Compound, Space group, Theory, Result, experiment
Y5La4Ba, No. 164, PBE, calculated density 5.25 g cm⁻³; E_hull (compound itself excluded from the hull) 39 meV/atom; atomisation energy per atom 3.94 eV/atom; DOS at EF 1.42 per eV per atom, -
Ba2AlTaO6, Fm-3m, r2SCAN, calculated density 7.58 g cm⁻³; E_hull (compound itself excluded from the hull) 0 meV/atom; atomisation energy per atom 6.55 eV/atom, -
ceria (CeO2), -, r2SCAN, calculated density 7.11 g cm⁻³; E_hull (compound itself excluded from the hull) -129 meV/atom; atomisation energy per atom 6.94 eV/atom, density 7.22 g/cm³
YO(OH) (yttrium oxyhydroxide), No. 62, r²SCAN+rVV10, calculated density 4.72 g cm⁻³; E_hull (compound itself excluded from the hull) 32 meV/atom; atomisation energy per atom 5.98 eV/atom, -